Simulation summary

Q: What does GFN1-xTB (tight binding) give for B4 In1 P5 [Cm, No. 8]?
A: The near-Fermi-level density of states (DOS, window half-width ≈ 0.4 eV) is 0.020 states/eV per atom.

Task: estimate the v2-sregTM result for the point defect Rh_Ir in B2 Ir3 U1 [P6/mmm, No. 191] (1 in 18).
Answer: near-Fermi-level density of states (DOS, window half-width ≈ 0.4 eV) 0.787 states/eV per atom, spin polarisation near the Fermi level 52.92 %, total spin moment per cell 12.37 μ_B and largest local magnetic moment (spin contribution) 2.140 μ_B

Q: What does DFT (PBEsol) give for the neutral point defect V_Pd (site 1 of 4) in Pd13 Tl9 [P-3m1, No. 164] (44-atom cell, Tl-rich)?
A: The formation energy E_f is 0.78 eV.

Task: estimate the PET-OMAD-S (machine-learned potential) result for Cu2 H1 P1 S4 [P1, No. 1].
Answer: G_Hill 29.07 GPa, modulus of elasticity (Hill average) 73.13 GPa, Poisson's ratio νH in the Hill approximation 0.258, longitudinal wave speed cL in a polycrystal 4.906 km s⁻¹, isotropic aggregate VS 2.803 km s⁻¹ and Debye temperature derived from elastic moduli 367.1 K